Task: estimate the DFT-r2SCAN result for Hf2CuGa (space group Amm2).
Answer: V/N 17.7 Å³/atom

Q: What does DFT-r2SCAN give for PdCrV2 (space group No. 123)?
A: The V/N is 13.7 Å³/atom.

Task: estimate the DFT-r2SCAN result for Cr2GeN (space group No. 63).
Answer: V/N 11.7 Å³/atom

Task: estimate the DFT-r2SCAN result for Sn2Mg5Si2 (space group No. 64).
Answer: V/N 21.2 Å³/atom

Q: What does r2SCAN+rVV10 give for LaPb2KBr8 (space group No. 10)?
A: The V/N is 37.2 Å³/atom.

Task: estimate the DFT-r2SCAN result for AlIn2Hf5 (space group No. 139).
Answer: V/N 20.9 Å³/atom

Task: estimate the r2SCAN+rVV10 result for Pd2BaAs (space group No. 141).
Answer: V/N 27.0 Å³/atom

Q: What does DFT-r2SCAN give for Ga4ZnBa2Ge3 (space group No. 115)?
A: The V/N is 22.6 Å³/atom.

Task: estimate the DFT-r2SCAN result for V4WRu (space group Cmmm).
Answer: V/N 13.6 Å³/atom

Task: estimate the r2SCAN+U+rVV10 result for TiKCl4 (space group No. 15).
Answer: V/N 31.8 Å³/atom

Task: estimate the r2SCAN+rVV10 result for Cs3P2Cl9 (space group No. 164).
Answer: V/N 28.7 Å³/atom

Q: What does DFT-r2SCAN give for IrNiHf4 (space group No. 97)?
A: The V/N is 18.8 Å³/atom.

Task: estimate the r2SCAN+U result for Na2Ni3O6 (space group P-1).
Answer: V/N 10.4 Å³/atom

Q: What does r2SCAN+U give for FeZnMg14O16 (space group No. 123)?
A: The V/N is 9.4 Å³/atom.

Task: estimate the DFT-r2SCAN result for Pd4MnNb (space group No. 12).
Answer: V/N 15.2 Å³/atom

Task: estimate the DFT-r2SCAN result for AuPd2Mo (space group No. 166).
Answer: V/N 15.7 Å³/atom